Calculated properties

r2SCAN run on LaBS3 (space group Pna21, No. 33) finished: vibrational free energy at 50 K = 54 meV per atom, vibrational free energy at 100 K = 51 meV per atom, vibrational free energy at 200 K = 36 meV per atom, vibrational free energy at 298 K = 13 meV per atom, vibrational free energy at 600 K = -98 meV per atom, vibrational free energy at 1000 K = -301 meV per atom
r2SCAN run on Rb2MgFeH6 (space group P-3m1, No. 164) finished: vibrational free energy at 50 K = 127 meV per atom, vibrational free energy at 100 K = 124 meV per atom, vibrational free energy at 200 K = 113 meV per atom, vibrational free energy at 298 K = 98 meV per atom, vibrational free energy at 600 K = 25 meV per atom, vibrational free energy at 1000 K = -118 meV per atom
r2SCAN run on pyroxene-type BiGaO3 finished: vibrational free energy at 50 K = 59 meV per atom, vibrational free energy at 100 K = 56 meV per atom, vibrational free energy at 200 K = 43 meV per atom, vibrational free energy at 298 K = 22 meV per atom, vibrational free energy at 600 K = -79 meV per atom, vibrational free energy at 1000 K = -269 meV per atom
r2SCAN run on KNaZnP2O7 (space group P21/c, No. 14) finished: vibrational free energy at 50 K = 82 meV per atom, vibrational free energy at 100 K = 80 meV per atom, vibrational free energy at 200 K = 69 meV per atom, vibrational free energy at 298 K = 51 meV per atom, vibrational free energy at 600 K = -36 meV per atom, vibrational free energy at 1000 K = -205 meV per atom